wurtzite GaN (P63mc), P on N's site next to a vacancy of N, net spin 0 μB at charge +3 and 1 μB at charge +2 | r2SCAN meta-GGA (remark: one charge is never the lowest (negative U); one charge would lose its carrier to a band) | mass-weighted lattice relaxation ΔQ between the +3 and +2 charge states 4.06 amu^½ Å | largest atomic displacement between the +3 and +2 charge states 0.28 Å
MgZn3Se4 (P-43m), Rh(Mg) defect, alloy with an ordered atomic arrangement | r2SCAN with HSE06 band edges (remark: less sure for a partly filled d or f shell; the host's gap may be too narrow) | charge-state transition level (+/0) referenced to the VBM 0.66 eV | charge-state transition level (+/0) under the CBM 1.98 eV | charge-state transition level (0/−) referenced to the VBM 2.16 eV | charge-state transition level (0/−) under the CBM 0.48 eV
solid In2(C4H7O3)2(Me)4 (C4H7O3 has SMILES COC(=O)C(C)[O-]), molecular crystal, space group P21 | PBE0-D4//rev-vdW-DF2 (remark: the same calculation in rev-vdW-DF2 missed its lab check on differences between like compounds; melting and decomposition are ignored; this method overstates metal-organics' vapor pressures, on average over tenfold) | log10 vapour pressure (Pa) at 25 °C -0.6 | log10 vapour pressure (Pa) at 50 °C 1.0 | log10 vapour pressure (Pa) at 100 °C 3.6 | log10 vapour pressure (Pa) at 150 °C 5.5 | T_sub at a vapor pressure of 1 Torr 343 K
alpha-quartz SiO2 (P3221), Hf(Si)-Na(i) pair, defect charge of +1 | r2SCAN meta-GGA (remark: such values missed their lab check) | initial-state Si 2p core-level binding-energy shift relative to the perfect crystal, averaged over 2 atoms 4.0 Å from the defect center 0.95 eV
a-In–Ga–Zn–O with cation ratio In:Ga:Zn = 1:3:2, O atom (bonded to 1 Ga and 3 Zn; 2.64 Å from the defect) at interstitial H (charge -1; as a hydroxyl; nearest metals Zn at 2.4 Å, Zn at 2.4 Å, Zn at 2.4 Å, Ga at 2.6 Å and In at 2.7 Å) | LAK on r2SCAN geometries (remark: such values missed their lab check; a learned potential made the glass; metals trap two of the electrons, and in HSE06 such forms are almost never as stable as charge +1; includes a lasting rearrangement of the glass) | oxygen-17 quadrupolar coupling C_Q -1.06 MHz
supported Al_2 cluster on bare TiC(100), most stable isomer lying flat on the surface | r2SCAN+rVV10 | minimum Al-Al interatomic distance in the cluster 2.58 Å | shortest distance to a surface C atom 1.95 Å | μ_spin(cluster), Hirshfeld 1.4 μB | binding energy of the cluster to the surface, relative to the free cluster in the same frozen geometry (positive if bound) 4.59 eV
A-La2O3, Ge(La)-N(O) pair, lowest formation energy configuration for each q | r2SCAN meta-GGA (remark: the supercell may bias an open shell's anisotropy; not checked against measurements) | lowest principal value of the elastic dipole tensor for q = +3, EF = E_VBM (positive = expansive) -7.0 eV | elastic dipole P_mid (intermediate eigenvalue, positive for outward expansion of the crystal), charge +3, EF = VBM 1.4 eV | maximum principal elastic dipole, charge +3, EF − E_VBM = 0 (positive for expansion) 8.9 eV
the gas-phase ligand exchange Ta((CH3)3CN)(N(CH3)2)3 + BCl3 → Ta((CH3)3CN)(N(CH3)2)2Cl + BCl2N(CH3)2 | transition-state theory with Eckart tunneling on PBE0-D3(BJ)//ωB97X-D3(BJ) (remark: not checked against measurements; in ωB97M-V at 300 °C it's limited by collisions, so only an upper bound; overstated, as the saddle lies below the reactants) | log10 k_HPL at 100 °C (k in cm³/molecule/s) -9.6 | log10 k_HPL at 200 °C (k in cm³/molecule/s) -9.6 | log10 k_HPL at 300 °C (k in cm³/molecule/s) -9.5 | log10 k_HPL at 400 °C (k in cm³/molecule/s) -9.5